{"formula": "BaPbSiS4", "sg": "P21/m", "xc": "r2SCAN+rVV10", "formation enthalpy [eV atom⁻¹]": -1.34}
{"formula": "triclinic C16H14Cl2N2O2", "sg": "P-1", "xc": "r2SCAN+rVV10", "energy offset between the first and second valence bands [eV]": 0.15}
{"formula": "tetragonal MgRhAg2", "sg": "P4/mmm", "xc": "r²SCAN", "interband ε2 at 0.5 eV": 25, "interband ε2 at 0.75 eV": 17, "interband ε2 at 1 eV": 19, "interband ε2 at 1.25 eV": 19, "interband ε2 at 1.5 eV": 22, "interband ε2 at 2 eV": 18}
{"formula": "Sr3ScIrO6", "sg": "R-3c", "xc": "r²SCAN", "mean Bader charge on strontium atoms [e]": 1.58, "mean Bader charge on scandium atoms [e]": 1.99, "mean Bader charge on iridium atoms [e]": 1.25, "mean Bader charge on oxygen atoms [e]": -1.33}